According to PET-MAD-S 1.6 (machine-learned potential), PdTl2Br4Cl2 (space group I4/mmm) (remark: doubtful: the cell and its end members may not have kept one structure) has an alloy formation enthalpy from the Fm-3m parent compounds PdTl2Cl6 and PdTl2Br6 of 0.987 meV atom⁻¹. According to DFT-PBEsol, a sheet of W2O3I4 (space group C2/m) (1-layer slab) (remark: doubtful: it includes the strain energy of another functional's geometry) has a ΔHf of -1.27 eV per atom.